Simulation summary

crystal	space group	method	remark	result
Br3PdTl	C2/c, #15	r2SCAN + spin-orbit coupling	-	r2SCAN band gap with spin-orbit coupling 0.73 eV
RbOH·H2O	Cmc21	r2SCAN	-	electron density-of-states effective mass 0.45 m_0; effective density of states in the conduction band at room temperature 7.6e+18 cm^-3; gap to the next-higher conduction band 2.58 eV; effective hole mass 11 m_0; DOS effective mass m*_DOS (holes) 22 m_0; valence-band effective DOS at room temperature 2.7e+21 cm^-3
CHf2N	P4/mmm, #123	r2SCAN	-	elastic constant C11 530 GPa; elastic constant C12 152 GPa; elastic constant C13 113 GPa; elastic constant C33 579 GPa; elastic constant C44 191 GPa; elastic constant C66 228 GPa
Au2Ba2PdSr2	C2/m, #12	r2SCAN	-	elastic constant C11 44.1 GPa; elastic constant C12 17.7 GPa; elastic constant C13 19.5 GPa; elastic constant C22 41.6 GPa; elastic constant C23 19.8 GPa; elastic constant C33 41.3 GPa
CaGeMg	Pnma, #62	r2SCAN	-	E_above_hull 0.0 meV/atom; cohesive energy (E_coh) 3.22 eV per atom; ρ_calc 3.28 g/cm3
Sr2MnSnCl8	P2/m	r2SCAN+U+rVV10	-	net spin moment 0.00 Bohr magnetons per atom
LaNiRhSbSn	P4/nmm, #129	r2SCAN	-	antimony 5s density of states at the Fermi energy per eV per antimony atom 0.094; antimony 5p density of states at the Fermi energy per eV per antimony atom 0.38
BaLa2Cu6	P6/mmm	r2SCAN	metallic, and in good metals electrons carry most of the heat	Pugh's ductility index (B/G) 3.71; P-wave velocity VP 3.48 km s⁻¹; transverse speed of sound 1.55 km s⁻¹; mean sound velocity vm 1.75 km s⁻¹; T_Debye 187 K; amorphous limit of the lattice thermal conductivity 0.47 W/m·K
BiCrO4	Cmcm, #63	HSE06	-	calculated direct gap Eg^dir 2.28 eV; calculated energy gap including spin-orbit interaction 2.30 eV
FeRhSb2Ti2	R3m, #160	r2SCAN	-	log-log slope of magnetic moment versus volume 2.86; K 124 GPa
Ge2Ni7Zn6	Fd-3m, #227	r2SCAN	-	atomic volume 12.2 Å³ per atom
AuCu2Sc	Pmmn, #59	r2SCAN	-	ρ × λ (worst axis) 18.1 ×10⁻¹⁶ Ω m²
ErNaO2	C2/c, #15	r2SCAN	-	bulk modulus K 109 GPa
NiPTa2	P21/m, #11	r2SCAN	-	Im ε_inter at ħω = 0.5 eV 39; Im ε_inter at ħω = 0.75 eV 31; Im ε_inter at ħω = 1 eV 25; Im ε_inter at ħω = 1.25 eV 27; Im ε_inter at ħω = 1.5 eV 27; Im ε_inter at ħω = 2 eV 23
LaPRu2Sn	P4/nmm, #129	r2SCAN	-	Im ε_inter at ħω = 3 eV 11; Im ε_inter at ħω = 5 eV 9.6
GeIrS	P21/c	r2SCAN	-	calculated lowest direct bandgap including spin-orbit interaction 1.21 eV
Ag4AuCa5	P4/mmm, #123	r2SCAN	-	calcium 3d density of states at the Fermi energy per eV per calcium atom 0.83; silver 4d density of states at the Fermi energy per eV per silver atom 0.030; gold 5d density of states at the Fermi energy per eV per gold atom 0.048
RbTlGeSeS2	C2/m	r2SCAN+rVV10	-	E_above_hull 0.0 meV/atom; cohesive energy (E_coh) 3.48 eV per atom; ρ_calc 4.79 g/cm3; DFT+SOC formation energy -0.775 eV per atom
C24H37AuCl4O10	P-1, #2	r2SCAN+rVV10	-	E_above_hull 211 meV/atom; cohesive energy (E_coh) 4.42 eV per atom; ρ_calc 1.95 g/cm3; DFT+SOC formation energy -0.359 eV per atom
Cu2NiPt8	C2/m, #12	r2SCAN	-	atomic volume 14.3 Å³ per atom
Ca2MnO7P	Cm, #8	r2SCAN+U	-	principal EFG component Vzz at the Ca site 2.41 ×10²¹ V/m²; asymmetry parameter of the electric field gradient at Ca 0.78; magnitude of e²qQ/h at the Ca site 2.38 MHz; max. NQR freq. (Ca) 0.476 MHz; principal EFG component Vzz at the Mn site 2.42 ×10²¹ V/m²; asymmetry parameter of the electric field gradient at Mn 0.39
C10H16Cl2N4O8	P-1, #2	r2SCAN+rVV10	-	C 2p orbital occupancy per atom 2.8; mean energy of the filled carbon 2p states measured from the valence band edge -4.63 eV; H 1s orbital occupancy per atom 0.7; mean energy of the filled hydrogen 1s states measured from the valence band edge -5.72 eV; O 2p orbital occupancy per atom 4.7; mean energy of the filled oxygen 2p states measured from the valence band edge -3.05 eV
Bi2Ge2Zr5	Cmce, #64	r2SCAN	-	volume-normalized absorption cross section of a small nanosphere in water (400–700 nm) 14 μm²/μm³; volume-normalized absorption cross section of a small nanosphere in water (700–1350 nm) 6.2 μm²/μm³
Ba2Cu5LaS6	C2/m, #12	r2SCAN	-	formation energy from the elements -1.31 eV per atom
BiC3N3H6S6	P-1	r2SCAN+rVV10	-	VB1–VB2 splitting 0.00 eV
NpO8Rb3Y3	R-3m, #166	r2SCAN	-	Np–O nearest-neighbor distance 2.25 Å; Y–O nearest-neighbor distance 2.30 Å; Rb–O nearest-neighbor distance 2.96 Å
Ni9Sb2Zn	P4/mmm, #123	r2SCAN	-	nearest-neighbour Ni–Ni distance 2.49 Å; Ni–Zn nearest-neighbor distance 2.49 Å; Ni–Sb nearest-neighbor distance 2.58 Å
CaIrSn	Pnma, #62	r2SCAN	-	calcium 3d density of states at the Fermi energy per eV per calcium atom 0.29; iridium 5d density of states at the Fermi energy per eV per iridium atom 0.55; tin 5s density of states at the Fermi energy per eV per tin atom 0.040; tin 5p density of states at the Fermi energy per eV per tin atom 0.53
CoF6Pu	R-3, #148	r2SCAN+U	-	average QTAIM charge of Co 1.60 e; average QTAIM charge of Pu 2.79 e; average QTAIM charge of F -0.73 e
Cl6PbRbSc	P-31c, #163	r2SCAN+rVV10	-	formation energy from the elements -2.11 eV per atom
Se5SnSr4	I4, #79	r2SCAN+rVV10	-	mn* parallel to the (001) plane 0.63 m_0; electron m* (∥ c) 0.20 m_0
Cl4MnZn	P2/m, #10	r2SCAN+U+rVV10	-	formation energy from the elements -1.48 eV per atom